First-principles data

compound  symmetry  system  functional  remark  result
hexagonal NbAu2  P6/mmm, #191  Ge_Au center, substitution level 1/18  DFT-PBEsol  -  DOS near E_F (about ±0.4 eV) 0.561 states/eV per atom
hexagonal Zr5Si4  P63/mcm, #193  Ge_Si center (13-fold site), substitution level 1/16  r2SCAN+SOC  doubtful: it includes the strain energy of another functional's geometry  substitutional energy -0.09 eV
Heusler TiCo2Al  Fm-3m, #225  Ta_Co center, x_Ta = 6.25%  DFT-PBEsol  -  unit cell dimension a 5.805 Å; ⟨d⟩ from the doped site to its 8 NNs 2.590 Å; change in average atomic volume 2.277 %
monoclinic In8PAs3Sb4  Cm, #8  Te_Sb center (site 2 of 4), substitution level 1/12  MS0  -  calculated E_gap (HOMO-LUMO) 0.000 eV
rhombohedral Sc4AgZn2In  R-3m, #166  Mg_Zn center, substitution level 1/8  DFT-r2SCAN  -  DOS near E_F (about ±0.4 eV) 0.762 states/eV per atom
rhombohedral Cd4ZnSe2Te3  R3m, #160  -  DFT-r2SCAN  -  CBM effective mass 0.09 m_e
MnHfF6  Fm-3m  Ta substituting for Hf, 1 in 4  DFT-r2SCAN  -  total spin magnetic moment of the cell 21 μB; largest on-site spin moment 4.446 μB
trigonal strontium borophosphate  P3121, #152  neutral V_O center (next to 2 B), 24-atom cell, μ_i = μ_i(pure element)  MS2  doubtful: it includes the strain energy of another functional's geometry  defect formation energy 6.25 eV
rhombohedral Zr3C2  R-3m, #166  neutral V_C center, 35-site supercell  DFT-r2SCAN  -  DOS near E_F (about ±0.4 eV) 0.554 states/eV per atom
CaZn2Al2  P4/nmm  (110) surface, 8.3 Å film  DFT-r2SCAN  doubtful  DOS near E_F (about ±0.2 eV) 0.429 states/eV per atom
tetragonal AgPd23Cu8B4  P4mm, #99  -  mBEEF  -  DOS near E_F (about ±0.4 eV) 0.514 states/eV per atom
monoclinic Ba2InTe4  P21/m, #11  -  DFT-PBEsol  -  formation energy -1.12 eV/atom